Simulation summary

[RPBE on r2SCAN+rVV10 geometries] free-standing defect-free H-phase WSe2 monolayer with one W adatom, at 4% biaxial tensile strain (remark: not checked against measurements; the top is a crossing of two electronic states; a trap on the path costs more to leave; assumes that the spin changes freely): barrier to cross the sheet from its landing position = 0.22 eV